We ran HSE06 on an aluminum-for-mercury substitution (Al_Hg) in HgSSe2Zn2 (P3m1, trigonal) (1 in 4) and found that its calculated largest Eg near the Fermi energy is 1.337 eV and its calculated HOMO-LUMO gap is 0.000 eV.